First-principles data

Compound	Space group	Method	Energy relative to the P2/m order with 25% unlike pairs [meV/atom]
HfZrCN	P2₁/m	SevenNet-l3i5 (machine-learned potential)	1.062